DFT results

[HSE06-D3(BJ)//r2SCAN+rVV10] F-terminated bixbyite In₂O₃(111) (3.4 F nm⁻²), ligand transfer F* + Al(CH3)3 → CH3* + AlF(CH3)2, which hands CH3 to a top In atom (originally bonded to 3 O and 3 F; already with 1 CH3 in place of as many F), 1.78 nm² supercell (remark: not checked against measurements; other bonds change too): reaction energy at infinite separation of both reactants and products = -0.30 eV, reaction energy from the separated reactants to the adsorbed products, before desorption = -2.89 eV, energy of the desorbed gaseous product relative to its adsorbed state = 2.59 eV
[rev-vdW-DF2] Al(CH₃)₃* → Al(CH₃)₂* + CH₃* on Cl-precovered (5.9 nm⁻²) Al/Rh-terminated RhAl(110), supercell area of 1.01 nm² (remark: this method puts whole depositions too far uphill; the layer rearranges into a higher form than its reference, and a lower one may exist): reaction energy E_rxn, non-interacting separate adsorbates = -0.42 eV